Crystal, System, Theory, Remark, "ΔV_vac relative to the unmodified surface, referenced to the bulk-like potential in the slab interior [eV]"
"a rearranged form of fluorinated monoclinic HfO2(-111), with F, after replacing 4.6 O per nm² by 2 F each", 1.31 nm² cell, RPBE//r²SCAN+rVV10, "a rebuilt layer, which a real surface needn't reach", -0.30
"O-adsorbed Ge(100) (θ = 18.8 O/nm², clean starting surface: p(2×2), buckled dimers)", 1.28 nm² cell, RPBE//r²SCAN+rVV10, "a rebuilt layer, which a real surface needn't reach; r2SCAN+rVV10 missed its lab check on level shifts", 0.98
surface obtained from the bare (111) face of bixbyite-structured In2O3 by exchanging 0.6 O per nm² for 2 Cl apiece, 1.78 nm² cell, rev-vdW-DF2//r²SCAN+rVV10, -, 0.21
"(101)-oriented α-cristobalite SiO2 whose surface, originally holding 4.9 F/nm², has lost 0.6 O/nm² and gained 2 F for every O lost", 1.63 nm² cell, RPBE//r²SCAN+rVV10, -, 0.04